PBEsol run on rutile stannic oxide, Fe_Sn, charge state -1, 5 unpaired electrons finished: radial distance R of the 4 nearest O atoms from Fe = 2.04 angstrom, Fe–O stretching force constant for the 4 nearest O neighbors = 2.0 eV/Å², d(Fe–O) for the 5th–6th nearest O atoms = 2.04 angstrom, bond-stretching force constant k between Fe and its 5th through 6th closest O atoms = 1.7 eV/Å²